First-principles data

[r2SCAN+U shifted to the HSE06 gap] NaTl2WF6 [C2/m, No. 12]: refractive index at long wavelengths = 1.82, electronic permittivity = 3.30, refractive index at 589 nm = 1.87, birefringence at long wavelengths = 0.001, birefringence at 589 nm = 0.002, onset of direct absorption at 1 per μm = 4.55 eV
[r2SCAN+rVV10 shifted to the HSE06 gap] C22H24S2 [P-1, No. 2]: refractive index at long wavelengths = 1.88, electronic permittivity = 3.54, refractive index at 589 nm = 1.98, birefringence at long wavelengths = 0.521, birefringence at 589 nm = 0.668, Abbe number = 10
[r2SCAN+rVV10 shifted to the HSE06 gap] FrLiMgTe2 [I-4m2, No. 119]: refractive index at long wavelengths = 2.22, electronic permittivity = 4.95, refractive index at 589 nm = 2.36, birefringence at long wavelengths = 0.015, birefringence at 589 nm = 0.017, Abbe number = 12
[r2SCAN+rVV10 shifted to the HSE06 gap] C12H32N2O20P4Sn6 [P-1, No. 2]: refractive index at long wavelengths = 1.76, electronic permittivity = 3.11, refractive index at 589 nm = 1.80, birefringence at long wavelengths = 0.021, birefringence at 589 nm = 0.028, Abbe number = 29
[r2SCAN+rVV10 shifted to the HSE06 gap] C15H17N3O3S [P-1, No. 2]: refractive index at long wavelengths = 1.95, electronic permittivity = 3.79, refractive index at 589 nm = 2.15, birefringence at long wavelengths = 0.815, birefringence at 589 nm = 1.224, onset of direct absorption at 1 per μm = 2.85 eV
[r2SCAN+U shifted to the HSE06 gap] Li4MnFe3(BO3)4 [P1]: refractive index at long wavelengths = 1.74, electronic permittivity = 3.03, refractive index at 589 nm = 1.77, birefringence at long wavelengths = 0.041, birefringence at 589 nm = 0.042, Abbe number = 42
[r2SCAN+rVV10 shifted to the HSE06 gap] C18H30F2O2P2 [P-1, No. 2]: refractive index at long wavelengths = 1.72, electronic permittivity = 2.97, refractive index at 589 nm = 1.76, birefringence at long wavelengths = 0.157, birefringence at 589 nm = 0.188, Abbe number = 24
[r2SCAN+rVV10 shifted to the HSE06 gap] C11H12F2N4O3 [P2_1, No. 4]: refractive index at long wavelengths = 1.71, electronic permittivity = 2.92, refractive index at 589 nm = 1.75, birefringence at long wavelengths = 0.224, birefringence at 589 nm = 0.266, Abbe number = 23
[r2SCAN shifted to the HSE06 gap] YbBi2S4 [Pnma, No. 62]: refractive index at long wavelengths = 3.70, electronic permittivity = 13.7, refractive index at 589 nm = 2.82, birefringence at long wavelengths = 0.359, birefringence at 589 nm = 0.117, onset of direct absorption at 1 per μm = 1.20 eV
[r2SCAN+rVV10 shifted to the HSE06 gap] BiScS2 [P1, No. 1]: refractive index at long wavelengths = 3.20, electronic permittivity = 10.2, refractive index at 589 nm = 3.70, birefringence at long wavelengths = 0.271, birefringence at 589 nm = 0.322, onset of direct absorption at 1 per μm = 1.21 eV
[r2SCAN shifted to the HSE06 gap] RbLiHgF6 [P312, No. 149]: refractive index at long wavelengths = 1.71, electronic permittivity = 2.93, refractive index at 589 nm = 1.83, birefringence at long wavelengths = 0.077, birefringence at 589 nm = 0.109, onset of direct absorption at 1 per μm = 3.17 eV
[r2SCAN+rVV10 shifted to the HSE06 gap] Al2Se5 [C2/m, No. 12]: refractive index at long wavelengths = 2.90, electronic permittivity = 8.40, refractive index at 589 nm = 3.36, birefringence at long wavelengths = 0.974, birefringence at 589 nm = 1.591, onset of direct absorption at 1 per μm = 2.57 eV
[r2SCAN shifted to the HSE06 gap] LaB2O4F [Pbca, No. 61]: refractive index at long wavelengths = 1.66, electronic permittivity = 2.76, refractive index at 589 nm = 1.67, birefringence at long wavelengths = 0.077, birefringence at 589 nm = 0.080, Abbe number = 73
[r2SCAN shifted to the HSE06 gap] Sr6YRh(BO3)6 [R-3, No. 148]: refractive index at long wavelengths = 1.77, electronic permittivity = 3.13, refractive index at 589 nm = 1.79, birefringence at long wavelengths = 0.019, birefringence at 589 nm = 0.021, Abbe number = 46
[r2SCAN shifted to the HSE06 gap] Hf(SeO3)2 [P21/c]: refractive index at long wavelengths = 1.84, electronic permittivity = 3.37, refractive index at 589 nm = 1.87, birefringence at long wavelengths = 0.143, birefringence at 589 nm = 0.153, Abbe number = 38
[r2SCAN+rVV10 shifted to the HSE06 gap] KNaGa2Cl8 [R-3, No. 148]: refractive index at long wavelengths = 1.68, electronic permittivity = 2.81, refractive index at 589 nm = 1.70, birefringence at long wavelengths = 0.011, birefringence at 589 nm = 0.012, Abbe number = 45